{"compound": "amorphous InGaZnO4 of low density (5.24 g/cm³)", "system": "Ga atom (bonded to 4 O; 3.11 Å from the defect) at an O vacancy (charge 0; the missing O was bonded to 2 In and 1 Zn; nearest metals In at 1.8 Å, Zn at 2.1 Å, In at 2.5 Å, Ga at 3.1 Å and Ga at 3.6 Å)", "method": "HSE06 on r²SCAN geometries", "remark": "such values missed their lab check; a learned potential made the glass", "⁷¹Ga NMR quadrupolar coupling parameter C_Q [MHz]": 16.4}